Computed values

When WMoSe4 in P-6m2 (+1% biaxial strain in the (0001) plane) is calculated with r2SCAN+D3(BJ), the effective mass of electrons is 0.72 m₀. We ran PBE+D3 on lanthanum gallium oxide in No. 74 (+1.5% uniaxial strain along [001], other dimensions held) and found that its effective mass of electrons is 0.39 m₀. We ran r2SCAN+rVV10 on InGa7Se8 in P3m1 (+1.2% shear strain between [1-100] and [0001]) and found that its effective mass of electrons is 0.14 m₀. When TiZrHf$_2$O$_8$ in No. 25 (+2% biaxial strain in the (001) plane) is calculated with PBEsol, the effective mass of electrons is 1.17 m₀. When ReMo$_2$TaS$_8$ in No. 25 (-1% biaxial strain in the (010) plane) is calculated with LDA (remark: doubtful), the effective mass of electrons is 0.58 m₀. When Pb$_6$SeTe$_5$ in No. 12 (+1.2% biaxial strain in the (100) plane) is calculated with PBEsol, the effective mass of electrons is 0.13 m₀. When Hg$_2$Pb$_2$S$_3$Se in No. 156 (at 4.5 GPa) is calculated with PBE, the effective mass of electrons is 0.16 m₀. We ran PBEsol on Ti$_2$CuYO$_6$ in No. 31 (remark: doubtful) and found that its effective mass of electrons is 2.45 m₀.